## oxygen vacancy with 2 incorporated fluorine atoms near the interface of amorphous HfO$_{2}$ on amorphous InGa$_{3}$Zn$_{2}$O$_{8}$, 1.0 Å into the a-HfO$_{2}$ from interface 1
HISS results
remark: one site in one model; a metastable level in HSE06; the same calculation in HSE06 missed its lab check
transition level above valence band of amorphous InGa3Zn2O8 (+2/+1): 2.42 eV